First-principles data

1. amorphous Al2O3 on amorphous In3GaZn2O8, In atom (bonded to 5 O at 2.06 to 2.34 Å; 5.3 Å from the defect's centre; 7.0 Å into the amorphous In3GaZn2O8 from the other interface) at an O vacancy with added N (charge +4; spin moment 1 μB; 6.9 Å into the amorphous In3GaZn2O8 from the interface) in a stack: HSE06 ΔSCF (remark: atoms' shifts narrowly missed their lab check; one small model of the interface; the mean of any spin-split line; includes a wider rearrangement of the stack; an unsure alignment; atoms move off their sites) In 3d core-level shift relative to the same atom in the defect-free structure 0.98 eV
2. a shorted capacitor of polar (Pca21) Hf0.5Zr0.5O2 (001) between Si-ended CoSi2(001) electrodes, 8 cation planes thick, ordered alloy, fluorite-type CoSi2 strained to fit the film, abrupt single-domain model, polarization counted from cubic fluorite, with 1/2 O added for each outermost cation at its top interface, polarized away from the top interface: r2SCAN+rVV10 (remark: not checked against measurements; the electrode is strained by up to 5.1%; includes any change in the interface's reconstruction) energy relative to the stoichiometric interface (O2 reference at 0 K, uncorrected) -4.08 eV per O added
3. HfSiO4 (I41/amd), complex of a Si antisite on the Hf site and the O vacancy, charge +1, spin 1/2, about Cs symmetry, nucleus: Si with 3 O at 1.62 to 1.63 Å, with the most spin: DFT-HSE06 (remark: this charge is never the stable one; the isotropic part lacks core polarization) ²⁹Si HFC Axx (principal value of smallest magnitude) -668 MHz, ²⁹Si A-tensor principal component of second-largest magnitude -669 MHz, largest-magnitude principal value of the ²⁹Si hyperfine tensor -816 MHz
4. 4H-SiC (P63mc), Zn incorporated on the Si sublattice, Si(h) site, M = 2 μB (q = 0) and 1 μB (q = -1), metastable geometry in the 0 and -1 charge states: DD-r2SCAN (remark: the spin is unsure; the carrier changes its orbital on the way; such barriers missed their lab check, and real ones can be far lower) Marcus-theory energy barrier to hole capture, initial charge -1 0.23 eV
5. periodic (101) heterostructure of rutile-structured TiO2 and SnO2, repeated bilayer of 1 and 3 cation planes, free of stress, Pc, expressed in the ideal rutile basis: r2SCAN+rVV10 (remark: not checked against measurements; undoped rutile TiO2 comes out much too soft) mean polar off-centring of titanium along the a axis 0.124 Å, mean polar off-centring of titanium along the b axis 0.000 Å, mean polar off-centring of titanium along the c axis 0.058 Å, P_ion (formal charges) 6.6 μC/cm²
6. wurtzite AlN, complex of Li incorporated on the Al sublattice and O incorporated on the N sublattice, charge state -1: DFT-r2SCAN average Bader charge of 2 Al atoms 4.0 Å from the defect center 2.40 e
7. HCOOH(ads) → COOH(ads) + H(ads) on Ru(0001) at a PF3 precoverage of 2.9 nm⁻², surface cell area 1.02 nm²: harmonic transition-state theory on rev-vdW-DF2 (remark: this method missed its lab check on clean surfaces' barriers) log10 kf(200 °C) in s⁻¹ 9.8, log10 kf(300 °C) in s⁻¹ 10.2, log10 kf(400 °C) in s⁻¹ 10.5, log10 of the site-normalized backward rate constant in s⁻¹ at unit coverages, 300 °C 4.4
8. hexagonal GaN, Rh interstitial, charge +2, spin 1/2, about Cs symmetry, nucleus: N with 4 Ga at 1.94 to 2.06 Å and 1 Rh at 2.28 Å, 2.28 Å from the atom with the most spin: r2SCAN on HSE06 geometries (remark: in a test radical the isotropic part was over 25% off the all-electron value) a_iso(¹⁴N) 43.8 MHz, axial part b of the ¹⁴N hyperfine interaction (A∥ = a_iso + 2b) 5.19 MHz
9. aqueous equilibrium [MoO3(OH)]⁻ + C6H6O3 ⇌ [MoO3(C6H5O3)(H2O)]⁻, ligand, in any protonation state: maltolate: r2SCAN-D4/SMD//B3LYP-D4 with no outer waters (remark: not checked against measurements, and ωB97M-V/SMD's mean absolute error on binding constants is 9.3 log units) decadic logarithm of Keq at 25 °C 0.4
10. cubic diamond (C), Na interstitial, charge state +1: r2SCAN + T-matrix (remark: not checked against measurements) lowest-lying phonon scattering resonance frequency, phase-shift derived, sharp or broad 12 THz
11. α-cristobalite SiO2(101) with 4.9 single silanols per nm², loss peak (mostly the O-H stretch of OH bonded to In) in the infrared difference spectrum (after less before, reacting groups only, field normal to the surface, 20 cm-1 line width) of the step In-O-H* + HfCl4 → In-O-HfCl3* + HCl (earlier: InMe3 binds at O-H and loses Me as CH4, then H2O replaces the grafted group's Me with OH, releasing CH4 (twice)), 1.6 nm² cell: r2SCAN+rVV10 (remark: not checked against measurements; the product may have lower forms) infrared (IR) absorption intensity lost per simulation cell, as for one line of the same height 11 km/mol
12. AlI3* dissociation to AlI2* and I* on the Al/Ni-terminated NiAl(110) surface at a preadsorbed CH2CHCH2 coverage of 3.2 nm⁻², surface cell area 0.94 nm²: r2SCAN+rVV10//rev-vdW-DF2 (remark: the same calculation in rev-vdW-DF2 missed its lab check on clean surfaces' barriers; the surface itself rearranges) TS energy vs. gas-phase reactant -1.66 eV
13. gaseous WCl5(NHtBu), name: (tert-butylamido)pentachlorotungsten: ωB97M-V//ωB97X-D3(BJ) (remark: the ion is at best metastable) energy change of the cation on relaxation from the neutral geometry -1.01 eV
14. bare monoclinic ZrO2(-111), surface Zr atom (bonded to 6 O, and to N of the adsorbate; 1.2 Å below the adsorbate-free surface's top heavy atom) beside reacted Ta(NtBu)(NEt2)3 (split into C12H29N3Ta (on O and Zr) and C4H10N (on Zr)), coverage 0.56 per nm²: HSE06 ΔSCF on r2SCAN+rVV10 geometries (remark: its lab check passed, but had no case like this; other products may be lower; less sure for a transition metal in a compound) ΔEB(Zr 3d5/2) relative to the substrate line -0.53 eV
15. vdW heterobilayer (top layer CdCl2, bottom layer SnSe2, 0° twist, AbC BcA stacking), anion positions in capital letters, lowest plane first, strained to remove the lattice mismatch: HSE06-D3(BJ) on r2SCAN+rVV10 geometries (remark: not checked against measurements; sensitive to the layer spacing, which this method didn't relax) total energy relative to the AbC AbC-stacked bilayer 3.57 meV per unit cell
16. monoclinic HfO2 (P21/c), Y on Hf's site next to interstitial Cu, charge 0, atom: Cu with 5 O at 1.96 to 2.45 Å and 3 Hf at 2.49 to 2.77 Å, part of the defect: PBEsol ΔSCF on r2SCAN geometries (remark: such values missed their lab check, which had only other elements) Cu 2p core-level binding energy shift relative to substitutional Cu on the Hf site in charge state -3 2.70 eV